First-principles data

monoclinic zirconium dioxide, oxygen divacancy, charge state 0, at the O site coordinated by 4 Zr at 2.15–2.27 Å
functional: r²SCAN
remark: such values missed their lab check
initial-state O 1s binding-energy shift from the perfect crystal (mean over 2 atoms 2.4 Å from the defect's centre): 0.08 eV
initial-state O 1s binding-energy shift from the perfect crystal (mean over 2 atoms 2.8 Å from the defect's centre): 0.05 eV
initial-state O 1s binding-energy shift from the perfect crystal (mean over 2 atoms 3.0 Å from the defect's centre): 0.11 eV
initial-state O 1s binding-energy shift from the perfect crystal (mean over 2 atoms 3.6 Å from the defect's centre): 0.00 eV
initial-state O 1s binding-energy shift from the perfect crystal (mean over 2 atoms 3.8 Å from the defect's centre): 0.18 eV

amorphous In-Ga-Zn oxide (In:Ga:Zn = 1:1:2), In atom (neighbours O at 2.08, 2.12, 2.12, 2.15 and 2.53 Å; nearest metal Ga at 3.07 Å; 4.18 Å from the defect) at an O vacancy (charge +1; the missing O was bonded to 1 In, 1 Ga and 2 Zn; nearest metals Zn at 1.9 Å, Zn at 1.9 Å, In at 2.2 Å, Ga at 2.9 Å and Ga at 3.6 Å)
functional: HSE06 on r2SCAN geometries
remark: a learned potential made the glass; it may ionize in a larger cell; this form is never the stable one in HSE06
net s spin on the atom (in its PAW sphere): 0.003 electrons
net p spin on the atom (in its PAW sphere): 0.001 electrons
net d spin on the atom (in its PAW sphere): 0.000 electrons

free-standing (010) slab of antipolar orthorhombic (Pbca) HfO₂ with 8 cation layers, Miller indices referred to a 10.0 × 5.2 × 5.0 Å cell, clean surface
functional: r2SCAN+rVV10
remark: not checked against measurements
surface stress along the cell's 5.04 Å edge (positive if tensile): -2.25 N/m
surface stress perpendicular to the cell's 5.04 Å edge (positive if tensile): -4.48 N/m
magnitude of the shear surface stress along the cell's 5.04 Å edge: 0.00 N/m

coincidence interface of B20 CoSi(001) with TiN(001), 4:9 supercell match, relative rotation 0°, with the strain (-2.4% and -2.4%) applied to TiN
functional: r2SCAN+rVV10
remark: the same calculation in r2SCAN missed its lab check; an idealized interface; the interface was relaxed in a higher electronic state
work of adhesion: 1.75 J/m²

the reaction SiI3N(CH3)2* → N(CH3)2* + SiI3* on Si-terminated ZrSi2(021) (axes c < a < b)
functional: r2SCAN+rVV10//rev-vdW-DF2
remark: not checked against measurements
reaction energy (each species adsorbed separately): -1.50 eV

Ge(100)-(2×1), with one OH and one H on each dimer, and every OH on the same side of the row, band of the antisymmetric Hf-N stretch of N bonded to two C and Hf (mixed with the rock of CH3 bonded to N; one mode per cell) at the reacting site after the step O-H* + Hf(NMe2)4 → O-Hf(NMe2)3* + HNMe2, 1.3 nm² cell
functional: rev-vdW-DF2
remark: the product may have lower forms
mean length of the stretching bonds: 2.030 Å

cobalt disilicide (Fm3̄m), molybdenum on the silicon site, chemical potentials bounded by the elemental phases or spontaneous vacancy formation, competing compounds not considered
functional: PBEsol on r2SCAN geometries
remark: not checked against measurements
solution energy (Co-rich, Mo from bulk Mo): 0.04 eV
solution energy (Si-rich, Mo from bulk Mo): 0.90 eV

Si dangling bond (two Si and one O back bonds) near the interface of La-doped HfO₂/SiO₂/Si(001), 0.4 Å into the Si from interface 4, the lower (001) face of Si against SiO2, Fermi level at the VBM of Si, against H2 molecules
functional: HSE
remark: one site in one model; not checked against measurements
formation energy from the H-passivated site (charge +1): 1.13 eV
formation energy from the H-passivated site (charge 0): 1.39 eV
formation energy from the H-passivated site (charge -1): 2.52 eV

H₃PO₄ + SiH₂(OH)(SiH₃) → H₂O + P(O)(OH)₂(OSiH₂SiH₃) (in water), undissociated species, c = 1 mol/L, pure H2O as implicit solvent only
functional: PBE0-D3(BJ)/SMD//B3LYP-D4
remark: checked against only a few measurements
Gibbs energy of reaction at 25 °C: 2.1 kJ/mol

amorphous Si₃N₄ surface with 4.3 NH₂ and 4.3 NH groups per nm², surface N atom (bonded to 3 H and Si; donating an H bond to N; 0.8 Å below the adsorbate-free surface's top heavy atom) beside intact adsorbed SiCl4, surface concentration Γ = 0.86 nm⁻²
functional: PBEsol ΔSCF on r2SCAN+rVV10 geometries
remark: its lab check passed, but had no case like this; one small patch, and a learned potential made the glass; the surface is metastable, as it has a lower form; a bond of the surface opens
core-level N 1s binding energy (from the vacuum level of the adsorbate-free surface, calibrated to one measured line): 404.17 eV
core-level N 1s binding-energy shift (relative to the substrate's own line): 3.01 eV

an isolated pair of neutral Hf and Re atoms, lowest electronic state found, relative to the separate atoms
functional: scalar-relativistic PBE0
remark: not checked against measurements; lacks spin-orbit coupling, which matters here
interaction energy (1.1 Å apart): 154.0 eV
interaction energy (1.2 Å apart): 91.61 eV
interaction energy (1.3 Å apart): 53.65 eV
interaction energy (1.4 Å apart): 30.40 eV
interaction energy (1.5 Å apart): 16.27 eV
interaction energy (1.6 Å apart): 7.882 eV

low-density a-InGaZnO₄ (ρ = 5.24 g/cm³), O atom (bonded to 1 In, 1 Ga and 1 Zn; 2.85 Å from the defect) at an O vacancy holding one H (charge -1; as H on metal; the missing O was bonded to 1 Ga and 2 Zn; nearest metals Zn at 1.3 Å, Zn at 1.6 Å, Ga at 1.7 Å, In at 3.1 Å and Zn at 3.5 Å)
functional: LAK on r2SCAN geometries
remark: such values missed their lab check; a learned potential made the glass; metals trap two of the electrons, and in HSE06 such forms are almost never as stable as charge +1
quadrupole coupling C_Q of ¹⁷O: 4.97 MHz

bare cubic TaN(100), recoil ejection of N from the surface, T = 0 K, cell area A = 0.77 nm², E_recoil = 7.99 eV, outward and ⊥ surface, outermost N bound to 5 substrate Ta atoms, single trajectory
functional: r2SCAN molecular dynamics
kinetic energy of the N along the normal (at 5.21 fs): 7.30 eV
kinetic energy of the N along the normal (at 10.87 fs): 5.52 eV
kinetic energy of the N along the normal (at 16.46 fs): 3.53 eV
kinetic energy of the N along the normal (at 25.55 fs): 1.62 eV
kinetic energy of the N along the normal (at 38.98 fs): 0.79 eV
kinetic energy of the N along the normal (at 55.73 fs): 0.54 eV

AlN(0001) with 3/4 ML NH₂ and 1/4 ML NH₃ on the top-layer Al atoms, reaction Ru(PhEt)(Et-chd) → Ru(PhEt)* + Et-chd (Ru(PhEt)(Et-chd) = (1-ethyl-1,4-cyclohexadiene)(ethylbenzene)ruthenium), 1.00 nm² of surface per supercell
functional: rev-vdW-DF2//r2SCAN+rVV10
remark: not checked against measurements; the polar slab has an unscreened field; the product isn't quite the equation's
reaction energy (from the separated reactants to the separated products): 1.73 eV

O interstitial in 2:3:1 (In:Ga:Zn) amorphous In-Ga-Zn oxide, site whose relaxed q = 0 state is a peroxy group, bonds in Å: first O to Ga 1.94 and In 2.12, second O to Ga 2.00 and In 2.61
functional: DD-PBE0
remark: a learned potential made the glass; not checked against measurements, and a related check on crystals missed; one site in one model; includes a lasting rearrangement of the glass
transition level below conduction band (0/-2): 1.92 eV
transition level above valence band (0/-2): 1.69 eV

o-phase Hf₀.₅Zr₀.₅O₂(100) on an amorphous Al₂O₃ layer, Al atom (bonded to 5 O at 1.80 to 1.93 Å; 0.8 Å into the amorphous Al2O3 from the interface) in a stack
functional: PBEsol ΔSCF on HSE06 geometries
remark: atoms' shifts narrowly missed their lab check; one small model of the interface; the alloy is an ordered stand-in; the frozen core made Al's shifts 12% off in test molecules
core-level Al 2p binding-energy shift (relative to the mean line inside the amorphous Al2O3): -0.08 eV
initial-state part of the Al 2p shift (relative to the mean line inside the amorphous Al2O3): 0.17 eV
final-state (screening) part of the Al 2p shift (relative to the mean line inside the amorphous Al2O3): -0.25 eV

P_Se defect in a free-standing InSe monolayer
functional: rev-vdW-DF2
remark: not checked against measurements
formation energy when neutral (from black P and solid Se): 1.85 eV

copper dialuminide (I4/mcm), vacancy-mediated tungsten diffusion, occupying the Al lattice site, associated with a missing Al atom
functional: optB86b-vdW on r2SCAN geometries
remark: the same calculation in r2SCAN missed its lab check
activation energy of diffusion at a fixed vacancy concentration: 0.88 eV

C₂H₄ on Si-terminated hexagonal MoSi₂(101̄1)
functional: rev-vdW-DF2
shortest bond from adsorbate C to surface Si: 1.91 Å
C-H bond length within the adsorbate: 1.10 Å
C-C bond length within the adsorbate: 1.54 Å

Ta(NMe2)5 adsorbed on Si(100)-(2×1), with one Cl on each dimer atom, coverage 0.85 per nm², intact
functional: r2SCAN+rVV10
remark: the gap nearly closes, so it's sensitive to the cell and method
shortest nonbonded distance from adsorbate H to surface Cl: 2.72 Å
largest change in Ta-N bond length on adsorption: 0.012 Å

[SiO₂(C₆H₅O)(OH)]²⁻ dissolved in water, tetrahedral, singlet, ligand bound by 1 phenolic O; ligand, in any protonation state: phenolate
functional: ωB97M-V/SMD//B3LYP-D4 with no outer waters
Wiberg bond order from Si to the ligand's phenolic O: 0.53
lowest Wiberg bond order from Si to oxo: 1.01
highest Wiberg bond order from Si to oxo: 1.02
Wiberg bond order from Si to hydroxide: 0.60

alpha-GeTe (R3m), interstitial Si
functional: HSE
remark: a lower state may be missing; a charge may not be stable; a further charge may be stable; this method missed its lab check
highest stable charge: 2 e
lowest stable charge: -2 e

aqueous cleavage of the Si-O bond of SiF3-OSO2OH (a cluster model of SiO2 in sulfuric acid) by acid hydrolysis with H3O⁺, 3 additional explicit H₂O, etchant at 1 mol L⁻¹, associative reaction path
functional: ωB97M-V/SMD//B3LYP-D4
remark: this method missed its lab check; a lower path may exist; probably too high, as the hydronium must stay beside the bond
gas-phase electronic part of the Gibbs energy barrier at 25 °C: 84.1 kJ/mol
continuum solvation part of the Gibbs energy barrier at 25 °C: -36.8 kJ/mol
zero-point part of the Gibbs energy barrier at 25 °C: -17.1 kJ/mol
thermal enthalpy part of the Gibbs energy barrier at 25 °C: 2.5 kJ/mol
entropic (-TΔS) part of the Gibbs energy barrier at 25 °C: -7.9 kJ/mol

ordered Ge₀.₂₅Si₀.₇₅ (P4̄m2), chromium on the germanium site, atomically ordered alloy
functional: r²SCAN
unpaired electrons (charge 0): 2
unpaired electrons (charge -1): 3
local moment on the Cr atom (charge 0, in its PAW sphere): 2.60 μB
local moment on the Cr atom (charge -1, in its PAW sphere): 2.82 μB